Relaxed structures from a DFT study of interstitial Al at the Si core of the 90° Shockley partial in SiC (F-43m)

They can include metastable forms and reference structures, such as a clean host or a free molecule. Learned potentials proposed many of the starting structures, and made any amorphous part.

The defect in the dipole's cell (AlC288Si288, charge +1), relaxed in r2SCAN:
577
Lattice="15.0888 -15.1411 0.0158 16.9147 15.1411 -0.0209 0 0 12.3218" pbc="T T T"
C 15.707 -12.927 0.012
Si 17.452 -12.281 0.017
C 12.054 -10.417 0.013
C 17.394 -10.396 0.009
Si 13.833 -9.778 0.011
C 8.443 -7.894 0.025
C 13.822 -7.883 0.008
Si 15.605 -7.252 0.006
Si 10.239 -7.247 0.007
C 15.643 -5.363 0.004
C 20.925 -5.378 0.004
Si 22.698 -4.782 0.021
Si 6.599 -4.711 0.019
Si 17.43 -4.731 0.002
C 22.751 -2.899 0.023
C 27.842 -2.917 0.008
C 6.524 -2.812 0.028
Si 2.858 -2.205 0.023
C 2.606 -0.313 0.044
C 14.294 -0.311 -0.002
Si 0.8 0.321 0.011
Si 6.054 0.362 0.032
C 16.281 2.212 -0.004
C 27.268 2.155 0.007
Si 18.084 2.842 -0.007
Si 29.041 2.828 -0.004
Si 12.829 2.903 -0.005
C 18.154 4.732 0
C 23.55 4.676 0.031
C 12.867 4.767 0.002
Si 25.352 5.322 0.009
Si 14.632 5.379 0.001
Si 19.951 5.35 0.005
C 9.338 7.245 -0.005
C 19.965 7.249 0.004
C 14.634 7.256 0.005
Si 11.103 7.856 0.018
Si 16.398 7.886 0
Si 21.755 7.878 0.009
C 11.079 9.716 0.047
C 16.358 9.773 -0.002
C 21.728 9.783 -0.001
Si 12.824 10.356 0.006
Si 18.12 10.403 -0.004
C 18.019 12.294 -0.008
Si 14.465 12.906 -0.015
Si 10.92 0.503 0.131
Si 23.545 2.752 0.067
Si 24.521 -2.322 0.17
C 25.056 -0.5 0.606
Si 8.819 0.507 1.165
C 26.589 -0.494 1.317
C 13.052 -12.937 1.549
C 20.03 -10.365 1.53
Si 16.501 -9.768 1.548
C 11.13 -7.889 1.55
C 16.49 -7.883 1.545
C 21.774 -7.879 1.535
Si 12.928 -7.254 1.549
Si 23.545 -7.288 1.547
Si 18.258 -7.245 1.543
C 12.965 -5.351 1.547
C 18.29 -5.366 1.542
Si 9.366 -4.666 1.514
Si 14.771 -4.729 1.545
Si 20.065 -4.749 1.543
C 20.149 -2.868 1.538
C 14.879 -2.835 1.544
C 9.405 -2.731 1.456
Si 11.338 -2.154 1.524
Si 16.698 -2.203 1.536
C 22.173 -0.382 1.489
C 16.941 -0.317 1.521
Si 18.766 0.311 1.495
Si 30.168 0.311 1.514
C 3.261 2.229 1.536
C 13.649 2.222 1.535
C 18.965 2.199 1.526
C 8.45 2.32 1.461
Si 20.799 2.803 1.533
Si 4.979 2.909 1.519
Si 15.431 2.852 1.537
Si 10.205 2.953 1.518
C 15.496 4.738 1.54
C 20.848 4.707 1.543
C 26.246 4.66 1.542
C 10.22 4.799 1.534
Si 6.695 5.409 1.504
Si 11.992 5.386 1.541
Si 17.277 5.368 1.54
C 17.289 7.259 1.541
Si 13.747 7.875 1.546
Si 19.071 7.887 1.542
C 13.71 9.75 1.549
C 19.038 9.785 1.538
Si 15.458 10.394 1.538
Si 20.818 10.423 1.539
C 15.364 12.279 1.527
Si 17.1 12.927 1.528
C 16.882 14.819 1.523
Si 14.81 -12.294 1.552
C 14.737 -10.406 1.55
Si 11.13 -9.807 1.554
Si 7.545 -7.241 1.564
C 23.54 -5.443 1.557
C 7.549 -5.303 1.556
Si 25.289 -4.835 1.624
C 3.822 -2.815 1.562
Si 21.924 -2.27 1.552
Si 26.962 -2.329 1.555
Si 5.61 -2.155 1.582
C 5.344 -0.261 1.621
C 11.758 -0.297 1.581
Si 3.475 0.344 1.569
Si 13.507 0.331 1.552
Si 26.269 2.724 1.554
Si 22.656 5.324 1.569
C 11.987 7.246 1.555
C 22.667 7.248 1.552
C 25.26 -2.994 1.715
C 24.386 2.105 1.658
Si 23.921 0.232 1.87
C 9.093 -0.275 2.906
Si 8.599 -2.111 3.035
C 29.275 -0.337 3.013
Si 21.343 0.269 3.018
Si 27.399 0.264 2.965
Si 7.581 2.959 3.008
C 7.58 4.808 3.039
C 15.714 -12.927 3.091
Si 17.458 -12.282 3.092
C 12.051 -10.425 3.09
C 17.394 -10.401 3.087
Si 13.831 -9.781 3.089
Si 19.144 -9.752 3.078
C 8.443 -7.891 3.099
C 13.822 -7.887 3.087
C 19.129 -7.884 3.081
Si 15.605 -7.254 3.085
Si 20.892 -7.266 3.076
Si 10.236 -7.235 3.087
C 15.644 -5.364 3.083
C 20.901 -5.412 3.082
C 10.257 -5.303 3.075
Si 22.667 -4.841 3.09
Si 12.08 -4.706 3.086
Si 17.43 -4.732 3.081
Si 6.652 -4.65 3.103
C 22.674 -3.017 3.088
C 27.844 -2.903 3.103
C 12.165 -2.805 3.093
C 17.535 -2.846 3.077
C 6.645 -2.672 3.104
Si 2.859 -2.204 3.092
Si 14.028 -2.192 3.087
Si 19.326 -2.221 3.075
C 2.62 -0.309 3.089
C 14.308 -0.308 3.099
C 19.549 -0.335 3.054
Si 0.814 0.323 3.072
Si 16.116 0.325 3.079
Si 10.875 0.354 3.08
C 11.019 2.243 3.053
C 16.292 2.213 3.073
C 21.661 2.155 3.096
C 27.244 2.161 3.066
C 5.826 2.353 3.071
Si 18.093 2.841 3.07
Si 29.03 2.818 3.062
Si 12.799 2.861 3.07
C 12.848 4.739 3.081
C 18.162 4.735 3.077
C 23.547 4.678 3.13
Si 25.353 5.322 3.089
Si 9.344 5.409 3.068
Si 14.623 5.366 3.08
Si 19.959 5.355 3.083
C 14.628 7.246 3.084
C 9.337 7.257 3.08
C 19.977 7.262 3.081
Si 11.107 7.852 3.1
Si 16.396 7.882 3.081
Si 21.771 7.898 3.088
C 11.088 9.702 3.128
C 16.357 9.77 3.078
C 21.761 9.826 3.08
Si 12.824 10.36 3.094
Si 18.12 10.403 3.076
C 18.021 12.294 3.067
Si 14.459 12.916 3.057
Si 6.01 0.504 3.215
Si 23.535 2.754 3.186
Si 24.355 -2.346 3.267
C 23.844 -0.514 3.731
Si 8.105 0.532 4.244
C 22.305 -0.502 4.404
C 26.733 -0.381 4.549
C 8.445 2.333 4.55
C 13.037 -12.939 4.624
Si 14.803 -12.299 4.628
C 14.733 -10.409 4.63
C 20.028 -10.353 4.628
Si 11.149 -9.785 4.631
Si 16.499 -9.77 4.627
C 11.141 -7.879 4.624
C 16.486 -7.885 4.626
C 21.775 -7.871 4.617
Si 23.545 -7.273 4.633
Si 7.546 -7.245 4.641
Si 12.933 -7.25 4.626
Si 18.255 -7.25 4.621
C 12.97 -5.352 4.622
C 18.285 -5.373 4.622
C 23.542 -5.423 4.642
C 7.552 -5.315 4.638
Si 20.058 -4.763 4.621
Si 9.364 -4.676 4.63
Si 14.774 -4.729 4.623
C 20.134 -2.891 4.619
C 3.8 -2.835 4.629
C 14.888 -2.84 4.62
C 9.399 -2.732 4.635
Si 21.906 -2.327 4.61
Si 26.957 -2.271 4.632
Si 5.57 -2.171 4.632
Si 16.701 -2.203 4.618
C 16.945 -0.317 4.616
Si 3.402 0.336 4.643
Si 13.471 0.345 4.632
Si 18.748 0.315 4.6
Si 30.147 0.309 4.571
C 3.254 2.231 4.624
C 13.65 2.228 4.612
C 18.953 2.204 4.615
Si 20.779 2.817 4.62
Si 26.339 2.804 4.639
Si 4.969 2.929 4.61
Si 10.209 2.918 4.588
Si 15.437 2.852 4.612
C 15.498 4.738 4.618
C 20.841 4.717 4.627
C 26.28 4.706 4.624
C 10.218 4.778 4.605
Si 6.696 5.417 4.585
Si 11.991 5.381 4.622
Si 17.28 5.366 4.618
C 11.987 7.242 4.636
C 17.289 7.256 4.62
C 22.664 7.253 4.633
Si 13.749 7.872 4.626
Si 19.069 7.882 4.621
C 13.713 9.744 4.627
C 19.034 9.778 4.616
Si 15.458 10.396 4.616
Si 20.812 10.412 4.618
C 15.364 12.286 4.603
Si 17.102 12.928 4.603
C 16.886 14.823 4.585
Si 25.299 -4.822 4.682
C 25.276 -2.972 4.739
Si 11.303 -2.159 4.65
C 5.153 -0.292 4.673
C 11.606 -0.27 4.667
C 24.558 2.139 4.742
Si 22.649 5.334 4.65
Si 24.987 0.258 4.954
C 7.838 -0.25 6.032
Si 21.515 0.258 6.048
C 10.271 -5.346 6.149
C 19.636 -0.338 6.101
C 29.36 -0.339 6.128
Si 16.106 0.327 6.148
Si 27.565 0.263 6.083
Si 5.991 0.423 6.12
C 21.692 2.155 6.137
C 5.872 2.284 6.146
C 11.104 2.375 6.142
Si 7.592 2.974 6.086
C 7.577 4.814 6.121
Si 9.349 5.408 6.14
C 18.019 12.295 6.147
Si 14.466 12.908 6.144
C 15.707 -12.926 6.172
Si 17.449 -12.277 6.17
C 12.054 -10.417 6.173
C 17.393 -10.394 6.168
Si 13.833 -9.777 6.172
Si 19.142 -9.733 6.16
C 8.442 -7.894 6.181
C 13.822 -7.883 6.169
C 19.135 -7.865 6.162
Si 10.239 -7.254 6.163
Si 15.605 -7.252 6.167
Si 20.904 -7.246 6.159
C 15.643 -5.362 6.166
C 20.925 -5.377 6.165
Si 22.698 -4.781 6.181
Si 6.598 -4.731 6.174
Si 12.087 -4.719 6.164
Si 17.43 -4.731 6.163
C 22.752 -2.898 6.184
C 27.842 -2.915 6.168
C 6.511 -2.837 6.165
C 12.202 -2.821 6.156
C 17.538 -2.843 6.16
Si 2.856 -2.207 6.169
Si 8.327 -2.179 6.153
Si 14.04 -2.195 6.159
Si 19.337 -2.219 6.151
C 2.61 -0.313 6.192
C 14.306 -0.309 6.157
Si 0.797 0.322 6.165
C 16.286 2.214 6.155
C 27.268 2.156 6.168
Si 18.087 2.843 6.153
Si 23.545 2.751 6.226
Si 29.041 2.829 6.156
Si 12.858 2.921 6.154
C 18.156 4.732 6.16
C 23.549 4.675 6.19
C 12.879 4.78 6.163
Si 19.952 5.349 6.166
Si 25.351 5.322 6.168
Si 14.641 5.387 6.161
C 19.964 7.247 6.165
C 9.339 7.255 6.154
C 14.638 7.261 6.165
Si 11.106 7.862 6.178
Si 16.401 7.889 6.16
Si 21.753 7.872 6.172
C 11.08 9.721 6.207
C 16.358 9.775 6.157
C 21.723 9.776 6.162
Si 12.826 10.359 6.166
Si 18.119 10.403 6.154
Si 24.521 -2.322 6.331
Si 11.045 0.523 6.251
C 25.056 -0.5 6.767
Si 9.019 0.683 7.207
C 26.589 -0.493 7.478
C 9.467 -2.793 7.615
C 22.172 -0.382 7.65
C 8.482 2.39 7.608
C 13.052 -12.936 7.709
Si 14.809 -12.293 7.713
C 14.737 -10.406 7.711
C 20.029 -10.358 7.692
Si 11.13 -9.808 7.715
Si 16.501 -9.767 7.709
C 11.129 -7.892 7.711
C 16.49 -7.883 7.706
C 21.774 -7.874 7.697
Si 7.541 -7.253 7.724
Si 12.926 -7.255 7.71
Si 23.546 -7.283 7.708
Si 18.258 -7.245 7.704
C 12.963 -5.352 7.709
C 18.29 -5.366 7.703
C 23.54 -5.44 7.718
C 7.541 -5.32 7.721
Si 9.378 -4.699 7.676
Si 14.769 -4.728 7.706
Si 20.065 -4.749 7.705
C 20.149 -2.868 7.699
C 3.783 -2.84 7.72
C 14.879 -2.834 7.707
Si 5.566 -2.291 7.739
Si 21.924 -2.27 7.714
Si 26.963 -2.328 7.716
Si 11.35 -2.171 7.687
Si 16.698 -2.202 7.698
C 11.782 -0.298 7.738
C 16.941 -0.317 7.685
Si 13.529 0.335 7.717
Si 18.766 0.311 7.658
Si 30.168 0.312 7.674
Si 3.434 0.356 7.721
C 3.256 2.235 7.696
C 13.663 2.228 7.697
C 18.963 2.197 7.688
Si 26.269 2.723 7.715
Si 20.797 2.8 7.694
Si 4.968 2.925 7.679
Si 15.44 2.855 7.699
Si 10.249 3.008 7.681
C 15.5 4.741 7.701
C 20.846 4.702 7.704
C 26.244 4.66 7.702
C 10.235 4.834 7.693
Si 22.654 5.316 7.73
Si 6.695 5.418 7.665
Si 12.008 5.405 7.702
Si 17.279 5.366 7.701
C 22.663 7.235 7.712
C 11.994 7.259 7.715
C 17.286 7.256 7.702
Si 13.753 7.882 7.707
Si 19.065 7.878 7.704
C 13.712 9.755 7.709
C 19.024 9.774 7.698
Si 15.46 10.397 7.698
Si 20.801 10.388 7.7
C 15.366 12.282 7.686
Si 17.101 12.927 7.687
C 16.886 14.82 7.682
Si 25.29 -4.833 7.785
C 5.331 -0.267 7.772
C 24.385 2.104 7.818
C 25.261 -2.992 7.876
Al 7.318 -0.63 8.033
Si 23.92 0.231 8.03
C 9.139 -0.224 9.01
Si 27.399 0.264 9.126
C 17.394 -10.399 9.249
Si 19.143 -9.749 9.243
C 13.822 -7.887 9.248
C 19.13 -7.883 9.243
Si 15.604 -7.254 9.246
Si 20.893 -7.266 9.24
C 15.644 -5.365 9.244
C 20.902 -5.413 9.244
C 10.257 -5.319 9.242
Si 12.078 -4.707 9.248
Si 17.429 -4.732 9.243
C 22.675 -3.017 9.249
C 17.535 -2.846 9.239
Si 8.589 -2.224 9.165
Si 19.326 -2.222 9.237
C 19.548 -0.336 9.216
C 29.277 -0.337 9.174
Si 0.812 0.323 9.235
Si 16.114 0.325 9.245
Si 21.342 0.267 9.179
Si 10.917 0.39 9.232
C 16.291 2.212 9.238
C 27.244 2.161 9.227
C 11.041 2.273 9.209
C 5.822 2.378 9.235
Si 18.091 2.838 9.233
Si 29.03 2.818 9.224
Si 12.816 2.876 9.232
Si 7.59 2.971 9.17
C 18.157 4.729 9.239
C 7.581 4.813 9.199
C 12.857 4.751 9.241
Si 19.953 5.345 9.245
Si 25.351 5.318 9.25
Si 9.348 5.417 9.232
Si 14.628 5.372 9.242
C 19.964 7.244 9.244
C 9.338 7.263 9.241
C 14.63 7.25 9.245
Si 16.396 7.882 9.242
Si 21.755 7.872 9.246
C 16.354 9.77 9.239
C 21.73 9.779 9.236
Si 18.115 10.399 9.238
C 18.015 12.292 9.23
Si 14.461 12.917 9.219
C 15.713 -12.927 9.253
Si 17.455 -12.279 9.26
C 12.05 -10.425 9.252
Si 13.831 -9.782 9.25
C 8.441 -7.898 9.262
Si 10.234 -7.245 9.252
Si 22.668 -4.841 9.252
Si 6.615 -4.719 9.288
C 27.845 -2.901 9.264
C 6.554 -2.819 9.328
C 12.17 -2.804 9.259
Si 2.849 -2.21 9.263
Si 14.029 -2.19 9.252
C 2.626 -0.311 9.253
C 14.306 -0.306 9.271
C 21.66 2.153 9.257
Si 23.533 2.752 9.348
C 23.546 4.673 9.292
Si 11.109 7.856 9.262
C 11.089 9.705 9.29
Si 12.825 10.362 9.255
Si 24.355 -2.346 9.428
Si 5.897 0.563 9.467
C 23.844 -0.514 9.893
Si 8.163 0.514 10.422
C 22.306 -0.502 10.566
C 26.733 -0.381 10.71
Si 30.148 0.309 10.734
C 8.434 2.322 10.696
C 16.888 14.822 10.749
C 13.037 -12.94 10.786
Si 14.803 -12.299 10.792
C 14.733 -10.41 10.791
C 20.028 -10.351 10.793
Si 11.148 -9.786 10.794
Si 16.499 -9.77 10.79
C 11.14 -7.879 10.789
C 16.486 -7.886 10.787
C 21.777 -7.875 10.78
Si 7.545 -7.255 10.806
Si 23.546 -7.275 10.798
Si 12.933 -7.25 10.788
Si 18.255 -7.25 10.784
C 12.97 -5.352 10.784
C 18.285 -5.373 10.784
C 23.542 -5.425 10.805
C 7.55 -5.335 10.811
Si 20.058 -4.763 10.783
Si 25.299 -4.822 10.844
Si 9.357 -4.689 10.789
Si 14.774 -4.729 10.785
C 20.135 -2.892 10.78
C 3.779 -2.844 10.799
C 14.887 -2.841 10.784
C 9.398 -2.741 10.786
Si 21.906 -2.327 10.772
Si 26.957 -2.272 10.794
Si 5.55 -2.21 10.819
Si 11.299 -2.15 10.806
Si 16.7 -2.204 10.78
C 11.572 -0.262 10.842
C 16.943 -0.319 10.78
Si 3.396 0.332 10.827
Si 13.446 0.345 10.802
Si 18.746 0.314 10.763
C 3.255 2.229 10.786
C 13.643 2.227 10.778
C 18.951 2.203 10.777
Si 15.431 2.85 10.776
Si 20.778 2.815 10.782
Si 26.339 2.803 10.8
Si 4.967 2.936 10.799
Si 10.207 2.912 10.75
C 15.495 4.736 10.781
C 20.839 4.713 10.789
C 26.28 4.705 10.786
C 10.215 4.773 10.765
Si 22.646 5.33 10.813
Si 6.699 5.412 10.754
Si 11.989 5.378 10.784
Si 17.277 5.363 10.78
C 11.985 7.24 10.797
C 22.66 7.245 10.794
C 17.285 7.252 10.782
Si 13.748 7.87 10.787
Si 19.065 7.876 10.783
C 13.712 9.743 10.789
C 19.027 9.771 10.778
Si 15.458 10.395 10.779
Si 20.804 10.401 10.777
C 15.364 12.285 10.766
Si 17.101 12.927 10.769
C 25.276 -2.973 10.901
C 5.148 -0.305 10.878
C 24.558 2.138 10.903
Si 24.988 0.258 11.115
C 7.83 -0.285 12.105
Si 21.516 0.259 12.209
Si 27.565 0.262 12.244
Si 19.142 -9.733 12.327
C 19.135 -7.865 12.324
Si 20.904 -7.248 12.321
C 10.27 -5.331 12.318
Si 12.088 -4.715 12.324
C 12.192 -2.82 12.318
C 17.539 -2.844 12.321
Si 8.317 -2.152 12.26
Si 14.033 -2.196 12.32
Si 19.337 -2.219 12.312
C 19.637 -0.339 12.262
C 29.359 -0.341 12.289
Si 16.098 0.325 12.309
C 21.692 2.155 12.299
C 5.874 2.258 12.307
C 11.071 2.348 12.307
Si 7.586 2.941 12.263
C 7.579 4.792 12.284
Si 9.346 5.394 12.306
